Calculated properties

ωB97M(2)//PBE0-D3(BJ) run on the gas-phase reaction Fe(PF3)4 → Fe(PF3)3 + PF3 (remark: this method missed its lab check) finished: DH_298 (bond dissociation enthalpy) = 183.5 kJ/mol
ωB97M(2)//PBE0-D3(BJ) run on the gas-phase reaction AlMe2(OPh) → AlMe2 + OPh (remark: not checked against measurements) finished: DH_298 (bond dissociation enthalpy) = 431.3 kJ/mol
ωB97M(2)//PBE0-D3(BJ) run on the gas-phase reaction Sb(iBu)3 → Sb(iBu)2 + iBu finished: DH_298 (bond dissociation enthalpy) = 246.7 kJ/mol
PBE0-D3(BJ) run on gas-phase reaction W(NEtMe)5 → W(NEtMe)4 + NEtMe (remark: not checked against measurements) finished: DH_298 (bond dissociation enthalpy) = 177.4 kJ/mol, entropy of reaction, ΔS_rxn (T = 298 K, P = 1 bar) = 230 J/(mol K)
r2SCAN-D4//PBE0-D3(BJ) run on gas-phase reaction SnMe3Cl → SnMe2Cl + Me finished: DH_298 (bond dissociation enthalpy) = 261.8 kJ/mol
CCSD(T)//PBE0-D3(BJ) run on gas-phase reaction P(iBu)Cl2 → PCl2 + iBu finished: DH_298 (bond dissociation enthalpy) = 288.9 kJ/mol
r2SCAN-D4//PBE0-D3(BJ) run on the gas-phase reaction Li(nacnac) → Li + nacnac, nacnac: N,N'-dimethyl-2,4-pentanediiminato (remark: not checked against measurements) finished: DH_298 (bond dissociation enthalpy) = 377.6 kJ/mol
ωB97M-V//PBE0-D3(BJ) run on gas-phase reaction GaMe3(py) → GaMe3 + pyridine, py: pyridine (remark: this method missed its lab check) finished: DH_298 (bond dissociation enthalpy) = 76.1 kJ/mol, reaction Gibbs energy, Δ_rG, at T = 298 K and p = 1 bar = 28 kJ/mol, reaction Gibbs energy, Δ_rG, at T = 500 K and p = 1 bar = -5 kJ/mol, reaction Gibbs energy, Δ_rG, at T = 700 K and p = 1 bar = -37 kJ/mol
r2SCAN-D4//PBE0-D3(BJ) run on gas-phase reaction MoO2Cl2(CO) → MoO2Cl2 + CO (remark: this method missed its lab check; a ligand is only loosely held) finished: DH_298 (bond dissociation enthalpy) = 5.3 kJ/mol
r2SCAN-D4//PBE0-D3(BJ) run on gas-phase reaction PCl2(OH) → PCl2 + OH (remark: not checked against measurements) finished: DH_298 (bond dissociation enthalpy) = 389.0 kJ/mol
PBE0-D3(BJ) run on gas-phase reaction RhCl(PF3)2 → Rh(PF3)2 + Cl (remark: not checked against measurements) finished: DH_298 (bond dissociation enthalpy) = 356.7 kJ/mol, entropy of reaction, ΔS_rxn (T = 298 K, P = 1 bar) = 139 J/(mol K)
PBE0-D3(BJ) run on gas-phase reaction Ga(NH2)3 → Ga(NH2)2 + NH2 (remark: not checked against measurements) finished: DH_298 (bond dissociation enthalpy) = 361.3 kJ/mol, entropy of reaction, ΔS_rxn (T = 298 K, P = 1 bar) = 169 J/(mol K)
CCSD(T)//PBE0-D3(BJ) run on the gas-phase reaction RuCpEt(CO)2 → RuCp(CO)2 + Et (remark: not checked against measurements) finished: DH_298 (bond dissociation enthalpy) = 232.9 kJ/mol
ωB97M(2)//PBE0-D3(BJ) run on gas-phase reaction Sr(acac)2 → Sr(acac) + acac, acac: acetylacetonato (remark: not checked against measurements) finished: DH_298 (bond dissociation enthalpy) = 484.1 kJ/mol
ωB97M-V//PBE0-D3(BJ) run on gas-phase reaction TiMe3 → TiMe2 + Me finished: DH_298 (bond dissociation enthalpy) = 266.3 kJ/mol, reaction Gibbs energy, Δ_rG, at T = 298 K and p = 1 bar = 224 kJ/mol, reaction Gibbs energy, Δ_rG, at T = 500 K and p = 1 bar = 194 kJ/mol, reaction Gibbs energy, Δ_rG, at T = 700 K and p = 1 bar = 163 kJ/mol
ωB97M(2)//PBE0-D3(BJ) run on gas-phase reaction W(iPr)F5 → WF5 + iPr finished: DH_298 (bond dissociation enthalpy) = 193.2 kJ/mol